Calculated properties

When a neutral Pd antisite on the Pt site in MgZrPtPd [F-43m, no. 216] (32-atom supercell, elemental reference states) is calculated with DFT-PBEsol, the ΔE_f is 0.60 eV.

When a neutral Ir-on-Mo antisite in MoIr2Co [Cmcm] (32-atom cell, from the pure elements) is calculated with r2SCAN+rVV10 (remark: doubtful: it includes the strain energy of another functional's geometry), the ΔE_f is 0.32 eV.

When a neutral Ti vacancy (site 1 of 2) in TaTi2Sn2Se10 [P3m1] (45-atom cell, from the pure elements) is calculated with HSE06+D3(BJ) (remark: doubtful: it includes the strain energy of another functional's geometry), the ΔE_f is 5.23 eV.

We ran hybrid DFT (HSE06) on a neutral vacancy on the Ru sublattice (next to 6 Ru, 1 Sb and 7 Ti) in Ti5Ru6Sb [Immm, no. 71] (24-atom supercell, elemental reference states) (remark: doubtful: it includes the strain energy of another functional's geometry) and found that its ΔE_f is 2.05 eV.

We ran r2SCAN+D3(BJ) on a neutral O vacancy in Mg2Sc6CO [Fm-3m] (40-atom cell, from the pure elements) and found that its ΔE_f is 7.02 eV.

We ran r2SCAN+rVV10 on a neutral vacancy on the Lu sublattice in LuAlO3 (LuAP) [Imma, no. 74] (40-atom supercell, elemental reference states) and found that its ΔE_f is 13.53 eV.

We ran rVV10 on a neutral Ta-on-Mo antisite in TaMoS3Te [Imm2] (24-atom cell, from the pure elements) and found that its ΔE_f is -0.99 eV.

We ran hybrid DFT (HSE06) on a neutral As-on-P antisite (site 2 of 2) in In7P2As4Sb [P1] (42-atom cell, from the pure elements) (remark: doubtful: it includes the strain energy of another functional's geometry) and found that its ΔE_f is -0.14 eV.

We ran DFT (LDA) on a neutral vacancy on the S sublattice in In2Ga2S3Se3 [R3, no. 146] (40-atom supercell, elemental reference states) (remark: doubtful: it includes the strain energy of another functional's geometry) and found that its ΔE_f is 2.36 eV.

When a neutral Ge antisite on the Si site (site 1 of 4) in GeSi7 [P-4m2, no. 115] (in the germanium-rich limit, using a cell of 64 atoms) is calculated with MACE-MPA-0 (machine-learned potential), the ΔE_f is 0.05 eV.

We ran DFT (r2SCAN) on a neutral Al antisite on the Ge site in Ni4AlGe [Pmc21, no. 26] (24-atom supercell, elemental reference states) and found that its ΔE_f is -0.65 eV.

We ran MACE-MPA-0 (machine-learned potential) on a neutral vacancy on the Cu sublattice (site 2 of 7) in MnCu14Zn [Amm2, no. 38] (48-atom supercell, elemental reference states) and found that its ΔE_f is 1.10 eV.

We ran DFT-PBEsol on the neutral C interstitial in Mn6N [C2/m, no. 12] (in the manganese-rich limit, using a cell of 28 atoms) and found that its ΔE_f is 0.15 eV.

When the neutral H interstitial in YIr4Ge6 [I-42m, no. 121] (33-atom supercell, elemental reference states) is calculated with DFT-PBEsol, the ΔE_f is 0.76 eV.

We ran MS1 on a neutral vacancy on the Ni sublattice in inverse spinel nickel manganite [Imma, no. 74] (28-atom supercell, elemental reference states) (remark: doubtful: it includes the strain energy of another functional's geometry) and found that its ΔE_f is 2.25 eV.

When a neutral Y antisite on the Al site (next to 5 Al, 2 Y and 3 Zn) in Y3Zn4Al7 [P-1, no. 2] (28-atom supercell, elemental reference states) is calculated with vdW-DF-cx (remark: doubtful: it includes the strain energy of another functional's geometry), the ΔE_f is 1.37 eV.

We ran OFR2 on a neutral Sc antisite on the In site (13-fold site) in SrSc2In3 [P4/mmm, no. 123] (24-atom supercell, elemental reference states) (remark: doubtful: it includes the strain energy of another functional's geometry) and found that its ΔE_f is 1.40 eV.

We ran DFT-PBEsol on a neutral O vacancy (site 1 of 5) in Ba2NiTe4O10Cl2 [P-1] (38-atom cell, from the pure elements) and found that its ΔE_f is 2.76 eV.

We ran SevenNet-l3i5 (machine-learned potential) on the neutral H interstitial in SrAg4In8 [C2/m, no. 12] (26-atom supercell, elemental reference states) and found that its ΔE_f is 0.55 eV.

We ran PET-OMat-S (machine-learned potential) on a neutral vacancy on the Bi sublattice (site 1 of 2) in CsRbMg2Bi2 [P4mm, no. 99] (24-atom supercell, elemental reference states) and found that its ΔE_f is 2.44 eV.

When a neutral vacancy on the Ga sublattice (site 3 of 3) in Y2PdAu3Ga4 [P-4m2, no. 115] (30-atom supercell, elemental reference states) is calculated with r2SCAN+rVV10, the ΔE_f is 1.46 eV.

When a neutral Ti vacancy (site 2 of 2) in HfNbTi2O8 [Pmm2] (24-atom cell, from the pure elements) is calculated with hybrid DFT (HSE06) (remark: doubtful: it includes the strain energy of another functional's geometry), the ΔE_f is 9.31 eV.

We ran SOGGA on a neutral Co vacancy in CoPt6Ni5 [P4/mmm] (48-atom cell, from the pure elements) (remark: doubtful: it includes the strain energy of another functional's geometry) and found that its ΔE_f is 1.47 eV.

When a neutral vacancy on the Cu sublattice (12-fold site) in MgCu5 [P6/mmm, no. 191] (in the copper-rich limit, using a cell of 36 atoms) is calculated with PET-OMAD-S (machine-learned potential), the ΔE_f is 1.02 eV.